SiF₄ (space group No. 217) by HSE06 hybrid DFT -> calculated smallest direct gap 11.13 eV, calculated band-gap energy (incl. SOC) 10.30 eV
B2 TiPt by r2SCAN meta-GGA -> reflectance dip wavelength 550 nm, reflectance R(λ_dip) 29 %
C₁₂H₁₃NO₄ (space group No. 2) by r2SCAN+rVV10 -> number of 2p electrons per carbon atom in filled states 2.7, VBM-referenced center of mass of the occupied C 2p partial DOS -5.21 eV, number of 1s electrons per hydrogen atom in filled states 0.7, VBM-referenced center of mass of the occupied H 1s partial DOS -5.82 eV, number of 2p electrons per oxygen atom in filled states 4.4, VBM-referenced center of mass of the occupied O 2p partial DOS -4.07 eV
BaMnRhO₆ (space group No. 149) by r2SCAN shifted to the HSE06 gap -> refractive index extrapolated to infinite wavelength 2.86, electronic contribution to the dielectric constant 8.19, index of refraction n for 589 nm light 2.77, long-wavelength birefringence 0.444, birefringence at 589 nm 0.333, energy at which direct absorption first reaches 1 per micrometre 1.24 eV
NbCuAl (space group No. 107) by r2SCAN meta-GGA -> PDOS(EF) of niobium 4d orbitals per eV per atom of Nb 0.86, PDOS(EF) of copper 3d orbitals per eV per atom of Cu 0.092, PDOS(EF) of aluminum 3p orbitals per eV per atom of Al 0.17
Cm₂SiAt₂ (space group No. 164) by HSE06 hybrid DFT -> calculated bandgap Eg for a single spin orientation 1.10 eV
CoSbTe (space group No. 198) by r2SCAN meta-GGA -> Sb NQCC (absolute value) 401 MHz, highest NQR transition frequency for Sb 120 MHz, Vzz at the Te nucleus 11.5 ×10²¹ V/m², η of the EFG at Te 0.00
CsK₂BiI₆ (space group No. 146) by r2SCAN+rVV10 -> shortest Bi–I distance 3.08 angstrom, shortest K–I distance 3.43 angstrom, shortest Cs–I distance 3.70 angstrom
Ca₆In₅Bi (space group No. 65) by r2SCAN meta-GGA -> avg. Bader vol. (Ca) 15.7 Å3, avg. Bader vol. (In) 40.9 Å3, avg. Bader vol. (Bi) 46.9 Å3
Zr₂B (space group No. 160) by r2SCAN meta-GGA -> elastic tensor component C11 261 GPa, elastic tensor component C12 66.1 GPa, elastic tensor component C13 61.4 GPa, elastic tensor component C33 212 GPa, elastic tensor component C44 29.9 GPa, elastic tensor component C14 6.4 GPa
Pu₂Br₂Cl₃ (space group No. 12) by r2SCAN+U -> Vzz at the Br nucleus 7.67 ×10²¹ V/m², η of the EFG at Br 0.65, Br NQCC (absolute value) 57.2 MHz, highest NQR transition frequency for Br 30.6 MHz
Mg2In2Bi (space group P-1) by r2SCAN+rVV10 -> avg. Bader vol. (Mg) 9.3 Å3, avg. Bader vol. (In) 32.1 Å3, avg. Bader vol. (Bi) 41.7 Å3
K₄Nb₂OS₁₀ (space group No. 29) by r2SCAN+rVV10 -> calculated E_gap 1.77 eV
Yb(BH₄)₂ (space group No. 84) by r2SCAN meta-GGA -> cell volume per atom 8.6 Å^3/atom
LiGdTe2 (space group R-3m) by r2SCAN+rVV10 -> mean local plus induced spin moment per Gd atom 7 Bohr magnetons
Pt3Au7 (space group C2/m) by r2SCAN meta-GGA -> average net Bader charge per Pt atom -0.09 e, average net Bader charge per Au atom 0.04 e